Calculated properties

We ran PBE0-D3(BJ)//ωB97X-D3(BJ) on the reaction RuBr(CO)3(g) + e⁻ → RuBr(CO)2(g) + CO⁺(g) + 2e⁻ (remark: not checked against measurements) and found that its thermochemical threshold energy at 0 K is 15.31 eV.
When the gas-phase electron–MoClBr2 collision process yielding the MoBr2⁺ fragment ion, a neutral Cl atom and 2 free electrons is calculated with B2GP-PLYP-D3(BJ)//ωB97X-D3(BJ) (remark: not checked against measurements), the thermochemical threshold energy at 0 K is 12.30 eV.
When the gas-phase ion-pair formation e⁻ + Ti(NMe2)2(OH)2 → Ti(NMe2)(OH)2⁺ + NMe2⁻ + e⁻ is calculated with r2SCAN-D4//ωB97X-D3(BJ) (remark: not checked against measurements), the thermochemical threshold energy at 0 K is 9.04 eV.
When the gas-phase dissociative ionization e⁻ + SiMeI2 → SiI2 + CH3⁺ + 2 e⁻ is calculated with PBE0-D3(BJ)//ωB97X-D3(BJ) (remark: not checked against measurements), the thermochemical threshold energy at 0 K is 12.23 eV.
When the gas-phase dissociative ionization e⁻ + nHexNH2 → CH3CH2CH2CH2CH2CH2NH + H⁺ + 2 e⁻ (parent molecule: hexylamine) is calculated with r2SCAN-D4//ωB97X-D3(BJ), the thermochemical threshold energy at 0 K is 17.60 eV.
When the gas-phase dissociative ionization e⁻ + BHEt2 → BEt2 + H⁺ + 2 e⁻ is calculated with ωB97M-V//ωB97X-D3(BJ) (remark: not checked against measurements), the thermochemical threshold energy at 0 K is 17.90 eV.
When the gas-phase dissociative electron attachment e⁻ + TaO(OH)2 → Ta(OH)2 + O⁻ is calculated with PBE0-D3(BJ)//ωB97X-D3(BJ) (remark: not checked against measurements; a ground state's spin is unsure), the thermochemical threshold energy at 0 K is 6.44 eV.
We ran B2GP-PLYP-D3(BJ)//ωB97X-D3(BJ) on the gas-phase dissociative electron attachment e⁻ + InH2Cl → InHCl⁻ + H (remark: not checked against measurements) and found that its thermochemical threshold energy at 0 K is 0.65 eV.
When the gas-phase dissociative electron attachment e⁻ + VCl3(OEt) → VCl2(OEt)⁻ + Cl is calculated with r2SCAN-D4//ωB97X-D3(BJ) (remark: not checked against measurements), the thermochemical threshold energy at 0 K is 1.76 eV.
When the electron-induced breakup of a free SnOCl2 molecule into structurally rearranged SnOCl⁺, a neutral chlorine atom and 2 outgoing electrons is calculated with ωB97M-V//ωB97X-D3(BJ) (remark: not checked against measurements), the thermochemical threshold energy at 0 K is 11.38 eV.
When the reaction CF3OO(g) + e⁻ → CF3(g) + O2⁺(g) + 2e⁻ (parent molecule: trifluoromethylperoxyl radical) is calculated with r2SCAN-D4//ωB97X-D3(BJ) (remark: not checked against measurements), the thermochemical threshold energy at 0 K is 13.88 eV.
We ran ωB97M-V//ωB97X-D3(BJ) on the gas-phase dissociative electron attachment e⁻ + Sn(allyl)Cl3 → SnCl3⁻ + allyl (remark: not checked against measurements) and found that its thermochemical threshold energy at 0 K is -1.86 eV.